First-principles data

LCBOP (force field) run on C (R-3m), started as R-3m (form 2) (remark: doubtful: it includes the strain energy of another functional's geometry) finished: energy relative to the diamond cubic phase = -23.12 meV per atom
MACE-MPA-0 (machine-learned potential) run on Si (I4/mmm), started as I4/mmm finished: energy relative to the diamond cubic phase = 464.8 meV per atom